Computed values

CaTiF6 (calcium hexafluorotitanate) in Fm-3m, [110] axis strained uniaxially by -1% by r²SCAN → density ρ 2.401 g/cm^3, mean NN distance 1.917 Å, shortest F nearest-neighbour distance 1.869 Å, longest F bond length in the first coordination shell 1.870 Å, average strain perpendicular to the loading direction 0.409 %
SrGeAs2O8 in C2/m by r²SCAN → density ρ 4.617 g/cm^3, lattice parameter a 7.983 Å, unit-cell parameter b 5.335 Å, unit-cell parameter c 7.415 Å, β angle of the conventional unit cell 93.97 °, mean bond length between the Sr site and its 10 nearest neighbours 2.821 Å
TlPbI3 in I4/mcm by HSE → density ρ 5.627 g/cm^3, mean NN distance 3.296 Å, lattice parameter a 8.607 Å, unit-cell parameter c 12.62 Å, mean bond length between the Tl site and its 8 nearest neighbours 4.027 Å [experiment: TlPbI3 (Cmcm): density 6.6 g/cm³ (measured density)]
NbZr5C6 in P-3m1 by r²SCAN → density ρ 6.749 g/cm^3, mean NN distance 2.322 Å, lattice parameter a 3.301 Å, unit-cell parameter c 16.19 Å, mean bond length between the Zr site and its 6 nearest neighbours 2.347 Å
MoPtAl2 in P4/mmm by GGA-PBEsol → density ρ 9.914 g/cm^3, mean NN distance 2.665 Å, lattice parameter a 4.178 Å, unit-cell parameter c 3.310 Å, mean bond length between the Mo site and its 8 nearest neighbours 2.665 Å
Ge in Cmcm by r²SCAN → density ρ 4.896 g/cm^3, mean NN distance 2.442 Å, lattice parameter a 4.009 Å, unit-cell parameter b 11.17 Å, unit-cell parameter c 13.21 Å, mean bond length between the Ge site and its 4 nearest neighbours 2.462 Å [experiment: Ge (diamond, Fd-3m): density 5.32 g/cm³ (298 K)]
WAu5 in Cmmm by r²SCAN → density ρ 18.79 g/cm^3, mean NN distance 2.782 Å, lattice parameter a 4.340 Å, unit-cell parameter b 11.94 Å, unit-cell parameter c 3.988 Å, mean bond length between the Au site and its 12 nearest neighbours 2.907 Å
Co7Al2 in P-3m1 by GGA-PBEsol → density ρ 7.869 g/cm^3, mean NN distance 2.408 Å, lattice parameter a 3.948 Å, unit-cell parameter c 7.291 Å, avg. 1NN shell distance (Co site) 2.491 Å
ZrSnO4 in Pc by r²SCAN → density ρ 6.412 g/cm^3, mean NN distance 2.030 Å, lattice parameter a 5.160 Å, unit-cell parameter b 5.027 Å, unit-cell parameter c 5.489 Å, β angle of the conventional unit cell 94.87 °
HfSnO4 in I41/amd by r²SCAN → density ρ 7.698 g/cm^3, mean NN distance 1.961 Å, lattice parameter a 6.759 Å, unit-cell parameter c 6.822 Å, mean bond length between the Sn site and its 4 nearest neighbours 1.933 Å
LaMoN3 in Pmc21 by HSE → density ρ 6.720 g/cm^3, mean NN distance 1.954 Å, lattice parameter a 3.749 Å, unit-cell parameter b 5.922 Å, unit-cell parameter c 6.164 Å, Mo–neighbour distance averaged over the 6 closest atoms 2.130 Å
TaRhIrAl in Pmmm by GGA-PBEsol → density ρ 14.15 g/cm^3, mean NN distance 2.694 Å, lattice parameter a 3.573 Å, unit-cell parameter b 4.032 Å, unit-cell parameter c 4.099 Å, mean bond length between the Rh site and its 12 nearest neighbours 2.762 Å
Ni7Cu in Fm-3m by r²SCAN → density ρ 9.286 g/cm^3, mean NN distance 2.466 Å, lattice parameter a 6.975 Å, mean bond length between the Cu site and its 12 nearest neighbours 2.466 Å
Zn5Hg3S8 in P3m1 by r²SCAN → density ρ 5.637 g/cm^3, mean NN distance 2.379 Å, lattice parameter a 3.921 Å, unit-cell parameter c 26.22 Å, mean bond length between the Zn site and its 4 nearest neighbours 2.367 Å
Ga4NP3 in R3m by r²SCAN → density ρ 4.455 g/cm^3, mean NN distance 2.204 Å, lattice parameter a 3.706 Å, unit-cell parameter c 36.27 Å, avg. 1NN shell distance (Ga site) 2.263 Å
SnPb4Ge5 in R3m by r²SCAN → density ρ 6.951 g/cm^3, mean NN distance 2.719 Å, lattice parameter a 4.457 Å, unit-cell parameter c 54.61 Å, mean bond length between the Pb site and its 4 nearest neighbours 2.739 Å
K2ZrH6 in P-62m by r²SCAN → density ρ 2.519 g/cm^3, mean NN distance 2.160 Å, lattice parameter a 6.349 Å, unit-cell parameter c 3.313 Å, mean bond length between the Zr site and its 9 nearest neighbours 2.044 Å
GaAl3Sb4 in I-42m by GGA-PBEsol → density ρ 4.538 g/cm^3, mean NN distance 2.659 Å, lattice parameter a 6.157 Å, unit-cell parameter c 12.31 Å, mean bond length between the Sb site and its 4 nearest neighbours 2.666 Å
Ca2SnO4 (calcium orthostannate) in Pnma by r²SCAN → density ρ 4.012 g/cm^3, mean NN distance 2.062 Å, lattice parameter a 11.53 Å, unit-cell parameter b 6.803 Å, unit-cell parameter c 5.546 Å, mean bond length between the Sn site and its 4 nearest neighbours 1.965 Å
AgCu in Pmma by GGA-PBEsol → density ρ 10.12 g/cm^3, mean NN distance 2.633 Å, lattice parameter a 4.413 Å, unit-cell parameter b 2.782 Å, unit-cell parameter c 4.582 Å, mean bond length between the Cu site and its 12 nearest neighbours 2.706 Å [experiment: AgCu (amorphous): density 9.75 g/cm³ (metallic glass)]
Mg2SiS4 in Fd-3m by r²SCAN → density ρ 2.590 g/cm^3, mean NN distance 2.276 Å, lattice parameter a 10.17 Å, avg. 1NN shell distance (S site) 2.160 Å
Ga3P2As in C222 by r²SCAN → density ρ 4.551 g/cm^3, mean NN distance 2.379 Å, lattice parameter a 5.521 Å, unit-cell parameter b 16.56 Å, unit-cell parameter c 5.523 Å, mean bond length between the Ga site and its 4 nearest neighbours 2.391 Å
MgCu2PbTe4 in I-42m by r²SCAN → density ρ 5.846 g/cm^3, mean NN distance 2.655 Å, lattice parameter a 6.276 Å, unit-cell parameter c 12.53 Å, mean bond length between the Pb site and its 4 nearest neighbours 2.923 Å
MgPb2SnTe2S2 in P2/m by r²SCAN → density ρ 6.425 g/cm^3, mean NN distance 2.980 Å, lattice parameter a 7.524 Å, unit-cell parameter b 4.260 Å, unit-cell parameter c 7.552 Å, β angle of the conventional unit cell 110.6 °